Ag substituting for Au in Au2ZnGa2 [P63/mmc] (1 in 12) was studied in HISS, where its density of states within about 0.4 eV of the Fermi level equals 0.299 states/eV per atom.
A neutral In vacancy (site 3 of 5) in Ca3MgIn12 [P4/mmm] (32-atom cell) was studied in HSEsol, where its density of states within about 0.4 eV of the Fermi level equals 0.414 states/eV per atom.
Within SG4, V_C⁰ (next to 3 Hf and 3 Mo) in Hf₄MoC₃N₂ [R3̄m, rhombohedral] (periodic cell with 30 atoms) is found to have a density of states within about 0.4 eV of the Fermi level of 0.265 states/eV per atom.
V_Pd⁰ (site 4 of 4) in Nb₂Pd₉Bi [P4/mmm, tetragonal] (periodic cell with 24 atoms) was studied in r2SCAN, where its density of states within about 0.4 eV of the Fermi level equals 0.672 states/eV per atom.